Simulation summary

* ordered AlSe₀.₅S₀.₅ (P6̄m2, hexagonal), under biaxial strain of +2.25% in the (0001) plane, other dimensions fixed: MACE-MPA-0+D3(BJ) (machine-learned potential) energy difference ΔE with respect to the unstrained lattice 8.852 meV atom⁻¹, half-trace of the in-plane stress tensor (compression negative) 2.517 GPa
* Hf1 Mo1 P2 (P3̄m1, trigonal), +3.6% uniaxial strain parallel to [112̄0]: PET-OMat-S (machine-learned potential) energy difference ΔE with respect to the unstrained lattice 9.633 meV atom⁻¹, uniaxial stress (tension positive) 5.134 GPa
* As1 I1 Mg2 (P3m1, trigonal), under biaxial strain of -2.25% in the (101̄0) plane: PBEsol energy difference ΔE with respect to the unstrained lattice 8.474 meV atom⁻¹, half-trace of the in-plane stress tensor (compression negative) -2.274 GPa
* In4 N1 P2 Sb1 (P4̄m2, tetragonal), [001]–[100] shear strain: +4.5%: PBEsol energy difference ΔE with respect to the unstrained lattice 5.008 meV atom⁻¹, shearing stress (τ) 1.426 GPa
* half-Heusler TiCoSb (F4̄3m, cubic), +1.2% uniaxial strain parallel to [110]: optB88-vdW energy difference ΔE with respect to the unstrained lattice 1.288 meV atom⁻¹, uniaxial stress (tension positive) 2.109 GPa
* ordered Mg₀.₅Zn₀.₅Te (P3m1, trigonal), under biaxial strain of -1% in the (0001) plane: PET-OMat-S (machine-learned potential) energy difference ΔE with respect to the unstrained lattice 1.529 meV atom⁻¹, half-trace of the in-plane stress tensor (compression negative) -0.803 GPa
* Hf1 O4 Sn1 (Cmmm, orthorhombic), [010]–[001] shear strain: +4.5%: PBE energy difference ΔE with respect to the unstrained lattice 7.181 meV atom⁻¹, shearing stress (τ) 4.020 GPa
* CdZnCl4 (C2/m), +1.5% shear strain between [010] and [001]: MACE-MPA-0+D3(BJ) (machine-learned potential) energy difference ΔE with respect to the unstrained lattice 0.320 meV atom⁻¹, shearing stress (τ) 0.297 GPa
* S1 Se1 W1 (P6̄m2, hexagonal), -2.25% uniaxial strain parallel to [112̄0]: SevenNet-0+D3(BJ) (machine-learned potential) energy difference ΔE with respect to the unstrained lattice 3.304 meV atom⁻¹, uniaxial stress (tension positive) -2.476 GPa
* ordered Sn₀.₅Si₀.₅C (P4̄m2, tetragonal), under biaxial strain of +1.5% in the (110) plane: MACE-MPA-0 (machine-learned potential) energy difference ΔE with respect to the unstrained lattice 4.395 meV atom⁻¹, half-trace of the in-plane stress tensor (compression negative) 3.490 GPa
* Cu1 In1 O2 (R3m, rhombohedral), +1.5% uniaxial strain parallel to [112̄0]: PET-OMAD-S (machine-learned potential) energy difference ΔE with respect to the unstrained lattice -0.426 meV atom⁻¹, uniaxial stress (tension positive) -0.715 GPa
* Mo2 Ta2 W1 (I4mm, tetragonal), under biaxial strain of -1.5% in the (001) plane: EAM (force field) energy difference ΔE with respect to the unstrained lattice 8.285 meV atom⁻¹, half-trace of the in-plane stress tensor (compression negative) -5.353 GPa
* Bi2 Ca1 O6 Sn1 (R3̄, rhombohedral), under biaxial strain of -0.75% in the (0001) plane: AM05 energy difference ΔE with respect to the unstrained lattice 1.317 meV atom⁻¹, half-trace of the in-plane stress tensor (compression negative) -1.632 GPa
* Cr2O3 (R-3c), +1.5% uniaxial strain along [11-20]: rigid-ion Morse (force field) energy difference ΔE with respect to the unstrained lattice 1.990 meV atom⁻¹, uniaxial stress (tension positive) 4.375 GPa
* 2H delafossite CuGaO₂, under biaxial strain of +3% in the (0001) plane: WC energy difference ΔE with respect to the unstrained lattice 14.67 meV atom⁻¹
* CuAlAsBr (I212121), +0.8% biaxial strain in the (001) plane: PET-OMAD-S (machine-learned potential) energy difference ΔE with respect to the unstrained lattice 0.528 meV atom⁻¹, half-trace of the in-plane stress tensor (compression negative) 0.483 GPa
* ordered Sr₀.₅Ca₀.₅ZrO₃ (I4̄2m, tetragonal), -2% uniaxial strain parallel to [001]: PBEsol energy difference ΔE with respect to the unstrained lattice 6.104 meV atom⁻¹, uniaxial stress (tension positive) -7.322 GPa
* FeCoNi (P3m1), +3% uniaxial strain along [0001], other dimensions held: MEAM (force field) energy difference ΔE with respect to the unstrained lattice 9.880 meV atom⁻¹, uniaxial stress (tension positive) 9.018 GPa
* tetragonal Mn₂Sb (P4/nmm, tetragonal), under biaxial strain of -2.4% in the (001) plane: SevenNet-l3i5 (machine-learned potential) energy difference ΔE with respect to the unstrained lattice 11.47 meV atom⁻¹, half-trace of the in-plane stress tensor (compression negative) -4.836 GPa
* SnGe2Si3N8 (C2), -1.6% biaxial strain in the (001) plane: PET-OMat-S (machine-learned potential) energy difference ΔE with respect to the unstrained lattice 7.573 meV atom⁻¹, half-trace of the in-plane stress tensor (compression negative) -6.952 GPa
* Li8 O6 Sn1 (R3̄, rhombohedral), under biaxial strain of +2% in the (101̄0) plane, other dimensions fixed: PBEsol energy difference ΔE with respect to the unstrained lattice 4.199 meV atom⁻¹, half-trace of the in-plane stress tensor (compression negative) 4.357 GPa
* Pt1 Se2, freestanding sheet, ε_biax = -1% in plane: GFN1-xTB (tight binding) energy difference ΔE with respect to the unstrained lattice 1.745 meV atom⁻¹, average in-plane stress σ2D (+ tensile, − compressive) -0.708 N/m
* Ca1 Ga2 (P6₃/mmc, hexagonal), under biaxial strain of +2% in the (0001) plane: r2SCAN (remark: doubtful) energy difference ΔE with respect to the unstrained lattice 7.168 meV atom⁻¹
* ordered ZnSe₀.₅S₀.₅ (P3m1, trigonal), +1% uniaxial strain parallel to [112̄0]: r²SCAN+D3(BJ)-ATM energy difference ΔE with respect to the unstrained lattice 0.564 meV atom⁻¹, uniaxial stress (tension positive) 0.862 GPa
* wurtzite AlSb, under biaxial strain of +0.75% in the (0001) plane: CHGNet 0.3.0+D3(BJ) (machine-learned potential) energy difference ΔE with respect to the unstrained lattice 0.519 meV atom⁻¹, half-trace of the in-plane stress tensor (compression negative) 0.379 GPa
* Ge3N4 (P31c), -1% biaxial strain in the (10-10) plane: PBEsol energy difference ΔE with respect to the unstrained lattice 2.619 meV atom⁻¹, half-trace of the in-plane stress tensor (compression negative) -3.365 GPa
* Al1 B1 P2 (P3m1, trigonal), under biaxial strain of +1% in the (0001) plane: PET-OMat-S (machine-learned potential) energy difference ΔE with respect to the unstrained lattice 2.118 meV atom⁻¹, half-trace of the in-plane stress tensor (compression negative) 2.053 GPa
* Ge2 Ni1 Pd1 (Pmn2₁, orthorhombic), -1% uniaxial strain parallel to [001]: MACE-MPA-0 (machine-learned potential) energy difference ΔE with respect to the unstrained lattice 0.384 meV atom⁻¹, uniaxial stress (tension positive) -0.815 GPa
* ordered Cd₀.₅Hg₀.₅S₀.₅Se₀.₅ (R3m, rhombohedral), uniaxially strained by -1.5% along [0001], zero transverse strain: PBEsol energy difference ΔE with respect to the unstrained lattice 1.843 meV atom⁻¹, uniaxial stress (tension positive) -1.316 GPa
* Se1 Te1 W1, freestanding sheet, ε_biax = +4.8% in plane: r2SCAN energy difference ΔE with respect to the unstrained lattice 58.37 meV atom⁻¹, average in-plane stress σ2D (+ tensile, − compressive) 5.274 N/m
* Al1 Sn1 (P6̄m2, hexagonal), uniaxially strained by -4.5% along [0001], zero transverse strain: LDA (remark: doubtful) energy difference ΔE with respect to the unstrained lattice 21.59 meV atom⁻¹
* LaYCuO4 (Aem2), +2.4% biaxial strain in the (010) plane, other dimensions held: MACE-MPA-0 (machine-learned potential) energy difference ΔE with respect to the unstrained lattice 13.31 meV atom⁻¹, half-trace of the in-plane stress tensor (compression negative) 6.283 GPa